Simulation summary

crystal; space group; case; method; remark; result
corundum (Al2O3); -; defect pair of calcium on the aluminum site and silicon on the aluminum site, charge -1, spin 1/2, about C1 symmetry; r2SCAN on HSE06 geometries; this charge is never the stable one; "net spin on all the Al atoms 0.04 electrons; net spin on all the Ca atoms 0.00 electrons; net spin on all the O atoms 0.44 electrons; net spin on all the Si atoms 0.52 electrons"
hexagonal La2O3; P-3m1; Y on La's site next to interstitial O, charge +2, on the O site with 4 La at 2.37 to 2.45 Å, atom: O with 1 O at 1.48 Å and 5 La at 2.54 to 3.03 Å, bonded to the defect's own O; r²SCAN; -; "Bader charge of O (ground state) -0.77 e; change in the Bader charge of O (from the perfect crystal) 0.67 e"
Pd_Rh in RhAl(110) (Al/Rh-terminated, site depth 0.2 Å); -; -; r2SCAN+rVV10 on rescaled rev-vdW-DF2 geometries; the same calculation in rev-vdW-DF2 missed its lab check on pure metals; "substitution energy (Pd taken from solid Pd, Rh returned to solid Rh) -0.04 eV; segregation energy (from the like site 4.3 Å deep, negative if this site is favored) -0.72 eV"
Fe_1 on bare monoclinic HfO2(-111); -; -; rev-vdW-DF2; "the same calculation in r2SCAN+rVV10 missed its lab check on metal adatoms; the adatom is metastable, as it's lower once it enters or rearranges the surface; functionals disagree on its spin"; adsorption energy from the free atom (negative if bound) -1.950 eV
adsorbate-free Mo (110) facet; -; "Ti atom (in I3Ti; bonded to 3 I, and to 4 Mo of the surface) of reacted TiI4 (split into I3Ti (on Mo) and I (on Mo)), coverage 0.89 per nm²"; r2SCAN ΔSCF on r2SCAN+rVV10 geometries; "not checked against measurements; other products may be lower; less sure for a transition metal in a compound"; "core-level Ti 2p3/2 binding-energy shift (relative to Ti bonded to 4 I in gaseous titanium tetraiodide, after adding the adsorbate-free surface's work function) -4.82 eV; initial-state part of the Ti 2p3/2 shift (relative to Ti bonded to 4 I in gaseous titanium tetraiodide, after adding the adsorbate-free surface's work function) -2.12 eV; final-state (screening) part of the Ti 2p3/2 shift (relative to Ti bonded to 4 I in gaseous titanium tetraiodide, after adding the adsorbate-free surface's work function) -2.70 eV"
antipolar orthorhombic (Pbca) Hf0.5Zr0.5O2 with Er on 6.25% of the cation sites and compensating vacancies on 1.56% of the O sites; -; clamped to the polar phase's (111) plane at 0% biaxial strain, in its own lowest orientation, one quasi-random Hf15Zr15Er2O63 cell; r2SCAN+rVV10; -; "mean Bader charge of Er 2.20 e; mean Bader charge of Hf 2.73 e; mean Bader charge of Zr 2.69 e; mean Bader charge of O -1.36 e"
wurtzite GaN; P63mc; Mn on Ga's site next to Sn on Ga's site, net spin 3 μB at charge +2 and 4 μB at charge +1; r²SCAN; "the pair isn't bound at some charges; such values missed their lab check"; "relaxation energy (charge +2, from the geometry of charge +1) 0.54 eV; Huang Rhys factor (charge +2, from the geometry of charge +1) 11; effective phonon energy (charge +2, along the +2/+1 configuration coordinate) 42 meV; relaxation energy (charge +1, from the geometry of charge +2) 0.63 eV; Huang Rhys factor (charge +1, from the geometry of charge +2) 13; effective phonon energy (charge +1, along the +2/+1 configuration coordinate) 44 meV"
low-cristobalite SiO2 (101) facet terminated by single silanols at 4.9/nm²; -; "surface O atom (bonded to H and Si, and to Al of the adsorbate; 0.1 Å below the adsorbate-free surface's top heavy atom) beside the adsorbed product of the step O-AlEt2* + O3 → O-AlEt(OOOEt)* (earlier: AlEt3 monomer binds at O-H and loses Et as C2H6), coverage 0.61 per nm²"; r2SCAN on r2SCAN+rVV10 geometries; the product may have lower forms; "Bader charge of O (ground state) -1.52 e; Bader charge of O (with the core hole, counting its charge) -0.95 e"
reaction Rh(C2H4)2(Cp)* + O* → Rh(cyclo[CCHCHCHCH])(C2H4)2* + OH* on Rh(100); -; -; harmonic transition-state theory on optB88-vdW//rev-vdW-DF2; "the same calculation in rev-vdW-DF2 missed its lab check on barriers; an adsorbate's ring lies on the surface, and has nearly left its metal"; "log10 of the forward rate constant in s⁻¹ (200 °C, per site at unit coverages) 1.5; log10 of the forward rate constant in s⁻¹ (300 °C, per site at unit coverages) 3.3; log10 of the forward rate constant in s⁻¹ (400 °C, per site at unit coverages) 4.6; log10 of the backward rate constant in s⁻¹ (300 °C, per site at unit coverages) -2.6"
OH/H-terminated Ge(100)-(2×1) (one of each per dimer, all OH on the same side of the dimer row); -; "C atom (in C4H10AlO; bonded to 3 H and Al) of the adsorbed product of the step O-H* + AlMe2(OiPr) → O-AlMe(OiPr)* + CH4, coverage 0.78 per nm²"; HSE06 ΔSCF on r2SCAN+rVV10 geometries; "its lab check passed, but had no case like this; the product may have lower forms"; core-level C 1s binding energy (from the vacuum level of the adsorbate-free surface, calibrated to one measured line) 288.14 eV
Al/Ru-terminated RuAl(110) with B at the transition state for inward diffusion; -; 1.3 B atoms/nm², between its most stable site up to 2.15 Å deep and that 2.15 to 4.3 Å deep; rev-vdW-DF2; -; "largest displacement of a host atom 0.92 Å; strain energy of the host lattice 2.28 eV"
the aqueous cleavage of the W-O bond of WO2(OH)-OWO2OH (a cluster model of WO3) by HF2⁻; -; 6 further explicit waters, etchant at 1 mol/L, an alternative to the lowest path found, a path on which the metal first binds the new group; LC-ωPBE-D3(BJ)/SMD//B3LYP-D4; "this method missed its lab check; the metal has fewer neighbors than in many solids, so may react far more easily than its film; the metal may hold too few waters; ωB97M-V's barriers on metals are below measured ones; forms with a further bridge, which can be much lower, were left out"; Gibbs energy barrier at 25 °C (largest rise from the reactants or any minimum reached first) 56.3 kJ/mol
zinc-blende InP; -; defect pair of nitrogen on the phosphorus site and a phosphorus antisite on the indium site, charge 0, C3v symmetry, local vibrational mode: the highest of 7 found about its light atoms, 2-fold degenerate; PBEsol at r2SCAN's lattice; further local modes may be missing; harmonic wavenumber (64-site cell, one k-point) 541 cm-1
a free-standing (001) film of 6 cation layers cut from polar orthorhombic (Pca21) Hf0.5Zr0.5O2; -; polar axis c, Hf and Zr in alternate planes, 1×2 cell, with 2 × (OH⁻ added on the positive face and H⁺ added on the negative face), doped with 2 La for Hf and 1 O vacancy per 53 Å² cell, dopants in the outermost cation layer at the polarization's negative face; r2SCAN+rVV10; not checked against measurements; "mean change on doping in the bond vectors of cation layer 1 (counted from the polarization's positive face) 0.01 Å; mean change on doping in the bond vectors of cation layer 2 (counted from the polarization's positive face) 0.01 Å; mean change on doping in the bond vectors of cation layer 3 (counted from the polarization's positive face) 0.04 Å; mean change on doping in the bond vectors of cation layer 4 (counted from the polarization's positive face) 0.16 Å; mean change on doping in the bond vectors of cation layer 5 (counted from the polarization's positive face) 0.40 Å; mean change on doping in the bond vectors of cation layer 6 (counted from the polarization's positive face) 1.00 Å"
H-passivated Si(100)-2×1 surface made up of H–Si–Si–H dimers; -; band of the umbrella of CH3 bonded to C (2 modes per cell) at the reacting site after the step Si-H* + Hf(MeCp)2Me(OMe) → Si-Hf(MeCp)2(OMe)* + CH4, 1.2 nm² cell; rev-vdW-DF2; "not checked against measurements; the product may have lower forms"; infrared intensity (per cell, field normal to the surface) 0.9 km/mol
amorphous In-Zn oxide (In:Zn = 1:1); -; "O atom (bonded to 2 In and 2 Zn; 3.25 Å from the defect) at interstitial H (charge -1; as a hydroxyl; nearest metals In at 2.5 Å, In at 2.5 Å, In at 2.7 Å, Zn at 2.8 Å and In at 2.9 Å)"; r²SCAN; "such values missed their lab check; a learned potential made the glass; it may ionize in a larger cell; metals trap two of the electrons, and in HSE06 such forms are almost never as stable as charge +1"; "quadrupole coupling C_Q of ¹⁷O 2.53 MHz; field-gradient asymmetry η 0.14"
gallium zinc oxide (amorphous, 1 Ga per 2 Zn); -; Ga atom (bonded to 4 O at 1.82 to 1.92 Å), defect-free, quenched sample 3; LAK on r2SCAN geometries; "such values missed their lab check; a learned potential made the glass"; quadrupole coupling C_Q of ⁷¹Ga 21.7 MHz
wurtzite ZnO; P63mc; Tc on Zn's site, net spin 2 μB at charge +3 and 1 μB at charge +2; HSE06 + one-dimensional multiphonon theory; "the spin is unsure; the repulsion is overstated; such values missed their lab check badly, and real capture can be far faster"; "direct multiphonon capture cross-section at 300 K (hole capture at charge +2) 2.3e-23 cm²; direct multiphonon capture cross-section at 450 K (hole capture at charge +2) 1.8e-22 cm²; direct multiphonon capture coefficient at 300 K (hole capture at charge +2) 2e-16 cm³/s; activation energy of the capture cross-section near 300 K (hole capture at charge +2) 0.14 eV"
CH3OH adsorbed on the Si-terminated HfSi(210) surface (b < c < a); -; -; RPBE//rev-vdW-DF2; the same calculation in rev-vdW-DF2 missed its lab check on binding energies; "harmonic free energy of adsorption at 10 Pa (200 °C) 0.58 eV; harmonic free energy of adsorption at 10 Pa (300 °C) 0.81 eV; harmonic free energy of adsorption at 10 Pa (400 °C) 1.04 eV"
fluorinated anatase TiO2(101), with 5.2 terminal F and 5.2 bridging F per nm²; -; 1.16 nm² cell; r2SCAN+rVV10; -; "highest occupied level of the slab's upper half (relative to vacuum) -9.61 eV; lowest unoccupied level of the slab's upper half (relative to vacuum) -6.77 eV"
atomic P on the Ir(100) surface; -; 1.7 P atoms/nm², most stable site; rev-vdW-DF2; "the real surface reconstructs, unlike this one; not fully relaxed"; "height of P above the clean surface's top atoms 1.45 Å; distance from P to the nearest Ir 2.40 Å; Bader charge of P 0.12 e"
monoclinic ZrO2; -; carbon interstitial, net spin 0 μB at charge +4 and 1 μB at charge +3, in a metastable form at charge +3; r²SCAN; "one charge is never the lowest (negative U); the host also self-traps holes; such energies were too low in their lab check"; "vertical emission energy if radiative (hole capture at charge +3) 0.37 eV; vertical photoionization energy (hole release from charge +4) 3.64 eV"
B- and P-doped silica glass with B:P:Si = 3:2:14 (simulated as Si28B6P4O75); -; reaction B-O + CH3OH → B-OCH3 + H-O of one molecule with one B-O bond, at one 1.38 Å bond picked for a low transition state, with the attacked B bonded to 3 O, and the leaving O to 1 B and 1 Si at an angle of 127° to the bond; PBE0-D3(BJ) on r2SCAN+rVV10 geometries; "the same calculation in r2SCAN+rVV10 missed its lab check on reaction energies; the glass is a bond-switching model"; reaction energy (from the free gas and the empty glass, negative if favourable) -0.57 eV
wurtzite AlN; #186; defect pair of magnesium on the aluminum site and a hydrogen interstitial, charge 0, Cs symmetry, local vibrational mode: the 3rd highest of 3, a bend or wag of H across its bond to N; PBEsol at r2SCAN's lattice; -; harmonic wavenumber 995 cm-1